Calculated properties

formula & symmetry & system & method & computed smallest direct gap [eV] & lab value \\
\hline
hexagonal ZnWN$_{2}$ & #194 & (11$\bar{2}$0) facet, film 5.8 angstroms in thickness & HSE06 & 0.663 & - \\
orthorhombic ordered W$_{0.5}$Mo$_{0.5}$S$_{2}$ & #35 & two-dimensional (2D) nanosheet, 2 layers thick & HSE06+D3(BJ) & 2.179 & bulk W0.5Mo0.5S2 (alloy, P63/mmc): smallest direct gap = 1.86 eV (300 K, A exciton transition energy, exciton binding not added) \\